r²SCAN on r²SCAN+rVV10 geometries gives an unsupported (101) nanosheet comprising 6 cationic layers of t-HfO$_2$ (P42/nmc) (indexed on a 3.6 × 3.6 × 5.2 Å cell, bare, doped with 1 La for Hf and 1 F for O per 45 Å² cell, dopants in the middle layers) (remark: not checked against measurements; the doped film is only metastable) a solution energy (taking up hexagonal La2O3 and HF and giving off monoclinic HfO2 and H2O) of -0.697 eV per La and a vacuum-level step change abs(ΔE$_{vac}$(doped) − ΔE$_{vac}$(undoped)) of 0.29 eV.